According to r2SCAN+U, with Yb²⁺ and U = 9 eV, Yb<sub>2</sub>Si (Fm-3m, no. 225) (U: 9, valence: 2) has a position of the highest occupied 4f level (r2SCAN+U) of -2.3 eV.
At the r2SCAN+U, with Gd³⁺ and U = 5 eV level, Gd3Y13O23 (P1) (U: 5, valence: 3) shows a position of the highest occupied 4f level (r2SCAN+U) of -7.8 eV and a lowest-lying empty 4f level position calculated with r2SCAN + Hubbard U of 3.9 eV.